Computed values

BaScAuSe3 in P21/m
functional: DFT (PBEsol)
bulk modulus: 50 GPa